DFT results

According to r2SCAN on r2SCAN+rVV10 geometries, a surface O atom (bonded to H and 3 La, and to Hf of the adsorbate; donating an H bond to N; 0.2 Å below the adsorbate-free surface's top heavy atom) beside the adsorbed product of the step O-Hf(NEtMe)3* + H2O → O-Hf(NEtMe)2(OH)* + HNEtMe (earlier: Hf(NEtMe)4 binds at O-H and loses NEtMe as HNEtMe) on hydroxyl-covered hexagonal La2O3(0001) bearing 10.0 OH groups per square nanometer (adsorbed at an areal density of 0.83/nm²) (remark: one of several forms of this termination; the surface is metastable, as it has a lower form; the product may have lower forms; a little less sure, as it converged slowly) has a Bader charge on O in the core-hole state, including the charge of the hole of -0.88 e.
At the r2SCAN on r2SCAN+rVV10 geometries level, a surface O atom (bonded to H and 3 In; donating an H bond to O; 0.9 Å below the adsorbate-free surface's top heavy atom) beside reacted acetylacetone (enol) (split into C5H7O2 (on In) and H (on O)) on fluorinated bixbyite In2O3(111) slab with 3.4 bridge-site F atoms per nm² of surface (adsorbed at an areal density of 0.56/nm²) (remark: other products may be lower) shows a net Bader charge of the oxygen atom in the ground state of -1.32 e and a Bader charge on O in the core-hole state, including the charge of the hole of -0.88 e.